First-principles data

Q: What does r²SCAN give for a (001)-oriented surface of KSrSiTe$_{3}$ (space group C2/m, no. 12)?
A: The surface energy is 0.21 J/m².

Task: estimate the r2SCAN+rVV10 result for a (103)-oriented surface of Ba$_{7}$Bi$_{3}$ (space group I4/mmm, no. 139).
Answer: surface energy 0.46 J/m²

Task: estimate the r²SCAN result for a (01-12)-oriented surface of Co$_{2}$Ga$_{2}$GeAs (space group R3m, no. 160) (spin polarisation off).
Answer: surface energy 1.04 J/m²

Task: estimate the r²SCAN result for a (0001)-oriented surface of TlAl$_{3}$Mo$_{3}$O$_{11}$ (space group P6$_{3}$mc, no. 186) (remark: may be polar).
Answer: surface energy 0.99 J/m²

Q: What does r²SCAN give for a (10-13)-oriented surface of ZrVZn$_{4}$ (space group P6$_{3}$mc, no. 186)?
A: The surface energy is 1.75 J/m².

Q: What does r²SCAN give for a (101)-oriented surface of Ca$_{8}$Sb$_{4}$H$_{2}$IBr (space group I422, no. 97) (remark: perhaps lowered by a distortion)?
A: The surface energy is 0.31 J/m².

Task: estimate the r2SCAN+rVV10 result for the (102) surface of Sr5TaSbN4 (space group P4/nmm).
Answer: surface energy 0.31 J/m²

Q: What does r²SCAN give for a (110)-oriented surface of Cu$_{2}$BeGeS$_{4}$ (space group I-42m, no. 121) (remark: may be polar)?
A: The surface energy is 0.58 J/m².